First-principles data

HSE06 run on Co2PtPdSi2 in P4mm, No. 99 finished: average DOS within approximately ±0.4 eV of the Fermi level = 0.384 states/eV per atom
LDA run on Zn4TeSe3 in R-3m finished: mh* (harmonic average over directions) = 0.323 m₀